Task: estimate the r²SCAN+rVV10 with HSE06 band edges result for Pm-3m FeCo(110) on Fm-3m KH(110) (remark: this method failed a lab check: a barrier's change between two metals on one substrate).
Answer: barrier height Φ_Bn 0.504 eV and barrier height Φ_Bp 4.00 eV

Task: estimate the r²SCAN+rVV10 with HSE06 band edges result for Ir(001) on YOF(0001) (rhombohedral oxyfluoride structure).
Answer: barrier height Φ_Bn 4.13 eV

Task: estimate the r²SCAN+rVV10 with HSE06 band edges result for the cubic LuPd(100)/cubic NaCl(100) contact, lattice match 2 (remark: this method failed a lab check: a barrier's change between two metals on one substrate).
Answer: barrier height Φ_Bn 2.04 eV and barrier height Φ_Bp 4.65 eV

Task: estimate the r²SCAN+rVV10 with HSE06 band edges result for TiAl(101) on top of baddeleyite-structured ZrO2(−111).
Answer: barrier height Φ_Bn 1.20 eV

Task: estimate the r²SCAN+rVV10 with HSE06 band edges result for the CsCl-type SmRh(110)/cubic ZrO2(110) contact (remark: this method failed a lab check: a barrier's change between two metals on one substrate; 4f levels left out).
Answer: barrier height Φ_Bn 1.42 eV and barrier height Φ_Bp 3.57 eV

Q: What does r²SCAN+rVV10 with HSE06 band edges give for R-3m Ti8C5(01-12) on P-4m2 AlInAs2(100) [zincblende (110)] (remark: this method failed a lab check: a barrier's change between two metals on one substrate)?
A: The barrier height Φ_Bn is 0.364 eV and the barrier height Φ_Bp is 1.03 eV.

Q: What does r²SCAN with HSE06 band edges give for TiAl on CdS(000-1) (remark: this method failed a lab check: a barrier's change between two contacts on one III–V crystal; this method failed a lab check: a barrier's change between two nitrides or other such compounds on Si or Ge)?
A: The barrier height Φ_Bn is 0.186 eV and the barrier height Φ_Bp is 1.98 eV.

Task: estimate the r²SCAN+rVV10 with HSE06 band edges result for the cubic CoSi2(110)/cubic CaS(100) contact (remark: this method failed a lab check: a barrier's change between two metals on one substrate).
Answer: barrier height Φ_Bn 1.39 eV and barrier height Φ_Bp 2.00 eV

Task: estimate the r²SCAN+rVV10 with HSE06 band edges result for monolayer WSSe (S side down) on Cu(111) (remark: this method failed a lab check: a barrier's change between two contacts, against spectra).
Answer: barrier height Φ_Bn 0.401 eV and barrier height Φ_Bp 1.53 eV

Q: What does r²SCAN+rVV10 with HSE06 band edges give for the bcc K(110)/cubic CdF2(110) contact, lattice match 2 (remark: this method failed a lab check: a barrier's change between two metals on one substrate)?
A: The barrier height Φ_Bn is 0.151 eV and the barrier height Φ_Bp is 5.07 eV.

Q: What does r²SCAN+rVV10 with HSE06 band edges give for Ni(001) on top of MgCO3(10−14)?
A: The barrier height Φ_Bn is 2.60 eV.

Task: estimate the r²SCAN+rVV10 with HSE06 band edges result for the cubic RuAl(110)/orthorhombic GeSe(100) contact (remark: this method failed a lab check: a barrier's change between two metals on one substrate).
Answer: barrier height Φ_Bn 0.435 eV and barrier height Φ_Bp 0.897 eV